DFT results

According to vdW-DF-C09, WRh<sub>3</sub> (space group P6<sub>3</sub>/mmc) has an average DOS within approximately ±0.4 eV of the Fermi level of 0.706 states/eV per atom.
According to HSE06, a neutral O interstitial in SrMnP (space group P4/nmm) (24-atom cell) has an average DOS within approximately ±0.4 eV of the Fermi level of 0.302 states/eV per atom, a degree of spin polarisation around E<sub>F</sub> of -12.15 %, a total magnetization of the cell of 18.04 μB and a maximum local spin moment of 3.073 μB.
According to HSE06, Zn substituting for Ni in BaNi2Al9 (space group P6/mmm) (1 in 4) has an average DOS within approximately ±0.4 eV of the Fermi level of 0.349 states/eV per atom.
At the PBEsol level, Mg<sub>4</sub>Pt<sub>2</sub>InAl (space group P-6m2) shows an average DOS within approximately ±0.4 eV of the Fermi level of 0.296 states/eV per atom.
According to HSE06, Ti24Al8C15P (space group P3m1) has an average DOS within approximately ±0.4 eV of the Fermi level of 0.233 states/eV per atom.
According to BEEF-vdW, Au<sub>3</sub>Al<sub>2</sub> (space group Pnma) has an average DOS within approximately ±0.4 eV of the Fermi level of 0.236 states/eV per atom.
At the PBEsol level, the V<sub>Hf</sub><sup>×</sup> defect (site 3 of 3) in Hf<sub>10</sub>Ge<sub>7</sub> (space group P-31m) (34-atom host supercell) shows an average DOS within approximately ±0.4 eV of the Fermi level of 0.576 states/eV per atom.
According to r2SCAN, Ba2Sr2Pd2Au (space group R3m) has an average DOS within approximately ±0.4 eV of the Fermi level of 0.601 states/eV per atom and an energy of mixing ΔE<sub>mix</sub> (reference states: Sr<sub>4</sub>Pd<sub>2</sub>Au and Ba<sub>4</sub>Pd<sub>2</sub>Au, both in space group R-3m) of 26.14 meV per atom.
According to PBEsol, Ca<sub>4</sub>PdAu<sub>3</sub>Al<sub>4</sub>Ge<sub>4</sub> (space group R3m) has an average DOS within approximately ±0.4 eV of the Fermi level of 0.282 states/eV per atom.
According to PBEsol, a neutral V-on-Pt antisite (site 3 of 4) in VMoPt4Si6 (space group Pm) (24-atom cell) has an average DOS within approximately ±0.4 eV of the Fermi level of 0.378 states/eV per atom.
According to HSE06, the V<sub>Sc</sub><sup>×</sup> defect in Mg<sub>4</sub>ScZn<sub>5</sub> (space group P4/mmm) (40-atom host supercell) has an average DOS within approximately ±0.4 eV of the Fermi level of 0.291 states/eV per atom.
According to PBEsol, a neutral Ta-on-Ru antisite in Ta2RuFe3 (space group P63/mmc) (36-atom cell) has an average DOS within approximately ±0.4 eV of the Fermi level of 1.226 states/eV per atom, a degree of spin polarisation around E<sub>F</sub> of -5.74 % and a maximum local spin moment of 0.672 μB.
At the HSE06 level, the V<sub>Sn</sub><sup>×</sup> defect in La<sub>9</sub>ScSn<sub>2</sub> (space group P4/mmm) (24-atom host supercell) shows an average DOS within approximately ±0.4 eV of the Fermi level of 1.163 states/eV per atom.
At the optB88-vdW level, the Sb<sub>Ru</sub> defect in B2 RuAl (substitution level 1/16) shows an average DOS within approximately ±0.4 eV of the Fermi level of 0.594 states/eV per atom.
According to r2SCAN, the V<sub>Ir</sub><sup>×</sup> defect (site 1 of 2) in Ti<sub>3</sub>Nb<sub>3</sub>Ir<sub>2</sub> (space group Pmm2) (32-atom host supercell) has an average DOS within approximately ±0.4 eV of the Fermi level of 0.881 states/eV per atom.
According to HSE06, ZrPS (space group C2/m) has an average DOS within approximately ±0.4 eV of the Fermi level of 0.119 states/eV per atom.